Calculated properties

| crystal | symmetry | case | functional | remark | energy relative to the R3m phase [meV/atom] |
|---|---|---|---|---|---|
| 6H-SiC | P63mc | started as P63mc | DFT (PBE) | doubtful: it includes the strain energy of another functional's geometry | -644.1 |